{"formula": "HfGe2Si3N8", "sg": "Cc", "xc": "r2SCAN meta-GGA", "low-frequency dielectric constant": 9}
{"formula": "rubidium lithium cobalt selenide (RbLiCoSe2)", "sg": "No. 119", "case": "constrained to the RbLiCdSe2 lattice", "xc": "DFT-LDA", "density of states within about 0.2 eV of the Fermi energy [states/eV per atom]": 0.796, "spin polarization P close to the Fermi level [%]": -59.97, "maximum local spin moment [μ_B]": 2.107}